Computed values

formula; case; functional; remark; log10 of the equilibrium site occupancy (fraction of sites) by the intact molecule at 250 °C, neglecting reactions
amorphous SiO2 with 4.1 OH per nm²; tris(cyclopentadienyl)lanthanum adsorbed, 1.45 nm² cell, gas at 10 Pa; transition-state theory on r²SCAN+rVV10; "not checked against measurements; one patch of a glass that a learned potential made; the slab has a lower form"; -0.6